Calculated properties

## GaAl₂PAs₂(010) [Imm2], film thickness 12.0 Å
PBE results
ionization potential: 5.26 eV

## In₄Se₃S [Cm], atomically thin sheet, 1L nanosheet
HSE06@PBE results
computed band gap: 2.39 eV

## In₄P₂AsSb [R3m], Al_In defect (next to 3 P and 1 Sb), 1-in-16 replacement
MACE-MPA-0 (machine-learned potential) results
substitution energy: -0.32 eV

## B1 CdO, P_O defect, 1-in-16 replacement
PBEsol results
lattice constant a: 4.738 Å
mean distance from the doped site to its 6 nearest neighbours: 2.507 Å
change in volume per atom: 3.301 %

## PtPdGeSi [Pmn2₁]
LAK results
density of states within about 0.4 eV of the Fermi level: 0.250 states/eV per atom

## RuAl₂(110) [I4/mmm], film thickness 17.8 Å
LDA results
work function: 4.45 eV

## 2H-SnS₂, atomically thin sheet, 2 monolayers
PBE+D3(BJ) results
remark: doubtful: differences from other cells or methods may come from unequal k-meshes, smearings or other settings
mean electron mass: 0.39 electron masses

## ZnTe [P6422]
PBE results
remark: doubtful: it includes the strain energy of another functional's geometry
energy of formation: -0.30 eV per atom
measured: ZnTe (F-43m): formation enthalpy = -30 kcal/mol, or -0.65 eV/atom (298 K)

## SrPb₂Ti₃O₉ [P4mm]
PBE results
energy of formation: -2.60 eV per atom

## Ga₃P₂As [Cm], Ga_As× defect (site 1 of 2), 36 atoms/cell
r2SCAN results
computed widest gap near the Fermi level: 1.056 eV
computed gap between filled and empty levels: 0.000 eV

## TaMo₃N₄(10-10) [P-3m1], film thickness 4.9 Å
WC results
remark: doubtful: it includes the strain energy of another functional's geometry
surface energy: 1.67 J/m²

## Sn2SeSO8, sheet
PBE0@PBE results
computed band gap: 5.79 eV

## ZnSnO₃ [C2/m]
MACE-MPA-0 (machine-learned potential) results
energy of formation: -1.67 eV per atom

## SnHf₂TiO₈ [P3m1]
MACE-MPA-0+D3(BJ) (machine-learned potential) results
energy of formation: -2.81 eV per atom

## Nb₂Se₃(010) [P2₁/m], film thickness 5.2 Å
PET-OMat-S (machine-learned potential) results
surface energy: 0.69 J/m²

## In₂NP(11-20) [P3m1], film thickness 7.8 Å
PBE results
mean distance to the nearest neighbour: 2.231 Å
distance between the film's outermost nuclei: 6.953 Å
shortest distance between two atoms: 2.086 Å

## In₂GaSe₄, atomically thin sheet
PBEsol results
lattice constant a: 4.068 Å
height between the outermost atoms: 10.18 Å

## YScN₂ [P4/mmm]
PET-OMat-S (machine-learned potential) results
lowest optical phonon at the zone centre (negative if imaginary): -116.4 cm⁻¹

## K2PtF6 [P-3m1], (10-10) surface, 5.1 Å film
HSE06@PBE results
electron affinity: 2.58 eV

## In₂TeS [P3m1]
r2SCAN+D3(BJ)-ATM results
energy of formation: -0.56 eV per atom

## Co2AgPd [P2/m]
MACE-MPA-0 (machine-learned potential) results
energy of mixing from CoAg and CoPd in the R-3m structure: 19.18 meV/atom

## Sn2CGe [P63mc]
PET-OMat-S (machine-learned potential) results
elastic constant C44: 30.51 GPa
Poisson's ratio (Hill average): 0.298
Vickers hardness (empirical estimate): 4.387 GPa
longitudinal speed of sound in a polycrystal: 4.147 km/s
transverse speed of sound in a polycrystal: 2.226 km/s
elastic Debye temperature: 261.0 K

## rock-salt NaBr [Fm-3m], (110) surface, 8.4 Å film
PBEsol results
computed band gap: 3.69 eV
measured: bulk NaBr (rock-salt, Fm-3m): band gap = 7.5 eV (approximate)

## ScCu₂InO₄ [P-3m1]
PBE results
lattice constant a: 3.289 Å
lattice constant c: 11.56 Å